crystal	system	method	remark	¹⁷O quadrupolar coupling constant C_Q [MHz]	asymmetry ηQ of the quadrupole coupling tensor
amorphous InGaZnO4 (cooled at 270 K/ps)	O atom (bonded to 1 In, 1 Ga and 2 Zn at 1.84 to 2.18 Å), defect-free, quenched sample 4	DFT (r2SCAN)	such values missed their lab check; a learned potential made the glass; the sign means little, as η is near 1	2.52	0.91